Compound; System; Functional; Y–C interatomic distance (central atom to ligand) [Å]; Y–Cl interatomic distance (central atom to ligand) [Å]; Angle between the Y–C and Y–Cl bonds [deg]; Angle subtended at Y by two Cl atoms [deg]
gaseous YEtCl2; name: dichloro(ethyl)yttrium; ωB97X-D3(BJ); 2.286; 2.461; 116; 128